Computed values

Formula; Symmetry; Case; Theory; Result
Ag2SnS2Te; Cmc21, orthorhombic; -; HSE06 hybrid DFT; "lattice constant a 12.51 Å; lattice constant b 7.425 Å; lattice constant c 7.111 Å; density 5.290 g/cm³; mean distance to the nearest neighbour 2.507 Å"
Y2TaNbO8; P2, monoclinic; -; HSE06 hybrid DFT; "onset of strong absorption (10 per μm) 5.794 eV; reflectance at 589 nm 13.70 %; refractive index at 589 nm 2.175; extinction coefficient at 589 nm 0.000; refractive index at 193 nm 3.060; extinction coefficient at 193 nm 0.785"
C8H8Br4; P21/c, monoclinic; biaxially strained by +0.75% in the (001) plane; HSE06+D3; calculated band gap 4.58 eV
CoPtAl2; P21, monoclinic; uniaxial strain ε = -1.5% along [100]; DFT (PBEsol); "lattice constant a 4.644 Å; lattice constant b 4.769 Å; lattice constant c 4.748 Å; density 9.728 g/cm³; mean distance to the nearest neighbour 2.426 Å; shortest distance from Co to its first shell of neighbours 2.405 Å"
Ba2AuN; Cmcm, orthorhombic; biaxially strained by -1% in the (001) plane; r2SCAN meta-GGA; volume 27.1 Å³ per atom
HoBi2O4Cl; P4/mmm, tetragonal; -; SCAN+rVV10; largest spin moment on one atom 3.948 μB
BaCo3O4; Cmmm, orthorhombic; -; AM05; net magnetic moment 0.55 μB per atom
W2CrTe4Se2; P3m1; spins alternating (0001) planes; HSE06 hybrid DFT; calculated band gap 0.00 eV